Calculated properties

HSE06 on r2SCAN+rVV10 geometries run on freestanding (010)-oriented Hf0.5Zr0.5O2 thin film 6 cation layers thick, cut from the ferroelectric orthorhombic Pca2_1 phase, P along c, Hf and Zr ordered on alternate planes, F substituted for 2 O per 27 Å² on each face, 2 F per O removed (remark: not checked against measurements; it may have no barrier to the lower form; only metastable) finished: surface energy (mean of both faces, relative to the crystal and free HF and H2O at 0 K) = -1.07 J/m2, energy relative to the bulk monoclinic (P21/c) phase and free HF and H2O at 0 K = -229.0 meV per cation, energy change from the bare film (per O replaced by 2 F, taking up HF and giving off H2O, negative if favorable) = -2.402 eV, magnitude of the difference between its faces' vacuum levels = 0.01 eV, change in ionisation energy from the bare film (from the bulk band edge, mean of both faces) = 0.06 eV
r2SCAN+rVV10 run on freestanding (100)-oriented ZrO2 thin film 2 cation layers thick, cut from the ferroelectric orthorhombic Pca2_1 phase, polar axis along c, 2 H2O adsorbed on each surface per 26 Å² cell (remark: this method missed its lab check) finished: surface energy (mean of both faces, relative to the crystal and free H2O at 0 K) = -0.10 J/m2